DFT results

zirconium disilicide (space group Cmcm), unsupported (010) film with a thickness of 4.71 nm, made, 31 atomic layers, both faces Si-terminated and cut 2.14 Å above the next Zr layer, 300 K, current along [100] / RPBE on rescaled r2SCAN geometries (remark: not checked against measurements) / width-normalized ballistic conductance: 19.9 G₀/nm / ballistic conductance per unit area: 0.326 ×10¹⁵ S/m² / bulk-normalized ballistic conductance per area: 0.956 / σ/σ_bulk (same constant τ): 0.797
titanium aluminide (space group P4/mmm), unsupported (111) film with a thickness of 1.39 nm, made, indices of the four-atom cell, 6 atomic layers, 300 K, current along [11-2] / PBEsol on rescaled r2SCAN geometries (remark: not checked against measurements; a lower magnetic state may have been missed) / width-normalized ballistic conductance: 8.58 G₀/nm / ballistic conductance per unit area: 0.482 ×10¹⁵ S/m² / bulk-normalized ballistic conductance per area: 0.573 / σ/σ_bulk (same constant τ): 0.359 / majority-spin ballistic conductance fraction G_maj/(G_maj + G_min): 55 %
titanium disilicide (space group Cmcm), unsupported (110) film with a thickness of 1.14 nm, made, 20 atomic layers, both faces Si-terminated and cut 0.40 Å above the next Si layer, 300 K, current along [001] / r²SCAN (remark: not checked against measurements) / ballistic Landauer conductance per unit width at μ − EF = -0.2 eV: 5.08 G₀/nm / ballistic Landauer conductance per unit width at μ − EF = -0.1 eV: 4.35 G₀/nm / ballistic Landauer conductance per unit width at μ − EF = +0.1 eV: 3.59 G₀/nm / ballistic Landauer conductance per unit width at μ − EF = +0.2 eV: 3.76 G₀/nm
hafnium nitride (space group Fm3̄m), unsupported (100) film with a thickness of 0.9 nm, made, 4 atomic layers, 300 K, current along [011] / PBEsol + non-self-consistent spin-orbit coupling on rescaled r2SCAN geometries (remark: not checked against measurements) / width-normalized ballistic conductance: 12.0 G₀/nm / ballistic conductance per unit area: 1.04 ×10¹⁵ S/m² / bulk-normalized ballistic conductance per area: 0.903 / σ/σ_bulk (same constant τ): 0.736
tantalum nitride (space group Fm3̄m), unsupported (110) film with a thickness of 0.78 nm, made, 5 atomic layers, 300 K, current along [001] / r²SCAN (remark: not checked against measurements; magnetic here, unlike the bulk, perhaps spuriously) / width-normalized ballistic conductance: 8.84 G₀/nm / ballistic conductance per unit area: 0.881 ×10¹⁵ S/m² / bulk-normalized ballistic conductance per area: 0.593 / σ/σ_bulk (same constant τ): 0.318 / majority-spin ballistic conductance fraction G_maj/(G_maj + G_min): 48 %
osmium (space group P6₃/mmc), unsupported (0001) film with a thickness of 1.08 nm, made, 5 atomic layers, with 7.7 O atoms/nm² adsorbed in an ordered layer on the top face, 300 K, current along [11-20] / PBEsol on rescaled r2SCAN geometries (remark: not checked against measurements) / ballistic Landauer conductance per unit width at μ − EF = -0.2 eV: 14.6 G₀/nm / ballistic Landauer conductance per unit width at μ − EF = -0.1 eV: 14.7 G₀/nm / ballistic Landauer conductance per unit width at μ − EF = +0.1 eV: 15.7 G₀/nm / ballistic Landauer conductance per unit width at μ − EF = +0.2 eV: 16.1 G₀/nm